DFT results

transition-state theory on r2SCAN+rVV10 run on a-HfO2 with a surface OH coverage of 6.7 per nm², reaction O-H* + LaCp3 → O-La(C5H5)2* + CpH (LaCp3 = tris(cyclopentadienyl)lanthanum) at a full inhibitor layer of butanethiol (bound by BuSH + OH* → C4H9S* + H2O; 3.3 per nm²), 1.19 nm² cell, gas at 10 Pa (remark: not checked against measurements; one patch of a glass that a learned potential made; the inhibitors move aside, over an unknown barrier; with estimated vibrations) finished: Arrhenius activation energy for reaction from the adsorbed state (250 °C) = 1.88 eV, log10 of the first-order pre-exponential factor for reaction of the adsorbed species in s⁻¹ at 250 °C = 13.1, common logarithm of the forward reaction rate coefficient (per second, from the adsorbed state) at 250 °C = -5.0, log10 of the rate constant of the reverse reaction in s⁻¹ at 250 °C = 9.8, log10 of the probability of reaction per gas-surface collision at 250 °C = -12.5
optB88-vdW//r2SCAN+rVV10 run on bare TiN(100), reaction Ru(tmm)(CO)3 → Ru(tmm)(CO)2* + CO* (Ru(tmm)(CO)3 = tricarbonyl(trimethylenemethane)ruthenium) at a full inhibitor layer of pinacolborane (bound by HBpin → HBpin*; 2.2 per nm²), less one molecule per cell,, 1.78 nm² cell (remark: not checked against measurements; its electronic state is in doubt; the inhibitors move aside, over an unknown barrier) finished: final-state energy with products adsorbed, relative to reactants at infinite separation = -1.52 eV